DFT results

- KMgP3O9 [P-6c2], electrons: HSE06 with spin–orbit coupling Seebeck coefficient at 900 K (doping 1e+18 per cm³) -553 μV/K, Seebeck coefficient at 900 K (doping 1e+19 per cm³) -356 μV/K, Seebeck coefficient at 900 K (doping 1e+20 per cm³) -173 μV/K